cubic KHgF3 in #221; r2SCAN+SOC; valence spin splitting 0.00 meV; valence spin splitting coefficient α 0.00 eV Å; conduction spin splitting 0.00 meV; conduction spin splitting coefficient α 0.00 eV Å
monoclinic K2SrCdF6 in #14; r2SCAN+SOC; valence spin splitting 0.00 meV; valence spin splitting coefficient α 0.00 eV Å; conduction spin splitting 0.00 meV; conduction spin splitting coefficient α 0.00 eV Å
hexagonal Na3LuSi2O7 in #176; r2SCAN+SOC; valence spin splitting 0.00 meV; valence spin splitting coefficient α 0.00 eV Å; conduction spin splitting 0.00 meV; conduction spin splitting coefficient α 0.00 eV Å
monoclinic GaC4N2H4Cl3 in #15; r2SCAN+SOC; valence spin splitting 0.00 meV; valence spin splitting coefficient α 0.00 eV Å; conduction spin splitting 0.00 meV; conduction spin splitting coefficient α 0.00 eV Å
hexagonal cadmium(II) telluride in #181; r2SCAN+SOC; valence spin splitting 25 meV; valence spin splitting coefficient α 0.59 eV Å; conduction spin splitting 0.00 meV; conduction spin splitting coefficient α 0.11 eV Å
Li2ScInCl6 in R-3; r2SCAN+SOC; valence spin splitting 0.00 meV; valence spin splitting coefficient α 0.00 eV Å; conduction spin splitting 0.00 meV; conduction spin splitting coefficient α 0.00 eV Å
cubic Fr2KLaI6 in #225; r2SCAN+SOC; valence spin splitting 0.00 meV; valence spin splitting coefficient α 0.00 eV Å; conduction spin splitting 0.00 meV; conduction spin splitting coefficient α 0.00 eV Å
trigonal LiTlSnBr6 in #163; r2SCAN+SOC; valence spin splitting 0.00 meV; valence spin splitting coefficient α 0.00 eV Å; conduction spin splitting 0.00 meV; conduction spin splitting coefficient α 0.00 eV Å
rhombohedral Sc6SeO12 in #148; r2SCAN+SOC; valence spin splitting 0.00 meV; valence spin splitting coefficient α 0.00 eV Å; conduction spin splitting 0.00 meV; conduction spin splitting coefficient α 0.00 eV Å
tetragonal InAlP2 in #115; r2SCAN+SOC; valence spin splitting 0.00 meV; conduction split off energy 0.054 eV; conduction spin splitting 1 meV; conduction spin splitting coefficient α 0.11 eV Å
triclinic C9H8ClN9O6 in #2; r2SCAN+SOC; valence spin splitting 0.00 meV; valence spin splitting coefficient α 0.00 eV Å; conduction spin splitting 0.00 meV; conduction spin splitting coefficient α 0.00 eV Å
tetragonal copper monofluoride in #141; r2SCAN+SOC; valence spin splitting 0.00 meV; valence spin splitting coefficient α 0.00 eV Å; conduction spin splitting 0.00 meV; conduction spin splitting coefficient α 0.00 eV Å
AgPbSeF in P4/nmm; r2SCAN+SOC; valence spin splitting 0.00 meV; valence spin splitting coefficient α 0.00 eV Å; conduction spin splitting 0.00 meV; conduction spin splitting coefficient α 0.00 eV Å
orthorhombic LiAcHf2N4 in #63; r2SCAN+SOC; valence spin splitting 0.00 meV; valence spin splitting coefficient α 0.00 eV Å; conduction spin splitting 0.00 meV; conduction spin splitting coefficient α 0.00 eV Å
monoclinic RbBaCuCl4 in #11; r2SCAN+SOC; valence spin splitting 0.00 meV; valence spin splitting coefficient α 0.00 eV Å; conduction spin splitting 0.00 meV; conduction spin splitting coefficient α 0.00 eV Å
monoclinic CaGaTaO5 in #15; r2SCAN+SOC; valence spin splitting 0.00 meV; valence spin splitting coefficient α 0.00 eV Å; conduction spin splitting 0.00 meV; conduction spin splitting coefficient α 0.00 eV Å